Simulation summary

Within a collision-limit estimate on CCSD(T)//PBE0-D3(BJ), the gas-phase reaction [GaMe2(OH)]2 → 2 GaMe2(OH) (remark: not checked against measurements) is found to have an upper-limit estimate of log10(k∞ / s⁻¹) at T = 200 °C of 0.5, an upper-limit estimate of log10(k∞ / s⁻¹) at T = 300 °C of 3.9 and an upper-limit estimate of log10(k∞ / s⁻¹) at T = 400 °C of 6.3. The N_O–V_O pair in InGaZnO₄ in P2/m, No. 10 (ordered Ga and Zn rows, Q = -1, sites and coordination: O (2 × Ga at 1.88–2.15 Å + 2 × Zn at 1.97 Å) and O (2 × Ga at 1.90 Å + 2 × Zn at 1.99–2.34 Å)) was studied in r²SCAN (remark: such values missed their lab check), where its initial-state O 1s core-level binding energy shift relative to the pristine crystal for an atom 2.5 Å from the defect center equals -0.32 eV, its initial-state O 1s core-level binding energy shift relative to the pristine crystal for an atom 2.6 Å from the defect center equals -0.11 eV, its initial-state O 1s core-level binding energy shift relative to the pristine crystal for an atom 2.8 Å from the defect center equals -0.82 eV, its initial-state O 1s core-level binding energy shift relative to the pristine crystal for an atom 2.9 Å from the defect center equals -0.74 eV, its initial-state O 1s core-level binding energy shift relative to the pristine crystal for an atom 3.3 Å from the defect center equals -0.26 eV and its initial-state O 1s core-level binding energy shift relative to the pristine crystal for an atom 3.4 Å from the defect center equals -0.45 eV. The C_O–In_Hf pair in m-HfO₂ (charge +3, at a 3-fold site of O, C1 symmetry, local vibrational mode: the 3rd highest of 3) was studied in r²SCAN (remark: its lab check passed, but had no case like this; the structure may be metastable in r2SCAN), where its harmonic vibrational frequency equals 871 cm⁻¹ and its ω_harm (¹²C → ¹³C at the defect's C) equals 854 cm⁻¹. A C atom (in C12H33HfN4; bonded to 3 H and C; C-C 1.52 Å) of reacted Hf(NEtMe)4 (turned into C12H33HfN4 (with H from the slab, on O)) on amorphous SiO2 with 4.1 OH per nm² (coverage 0.69 per nm²) was studied in PBEsol ΔSCF on r2SCAN+rVV10 geometries (remark: its lab check passed, but had no case like this; one small patch, and a learned potential made the glass; the surface is metastable, as it has a lower form; other products may be lower), where its C 1s XPS peak position on a binding-energy scale zeroed at the adsorbate-free surface's vacuum level and calibrated with one measured line equals 290.10 eV.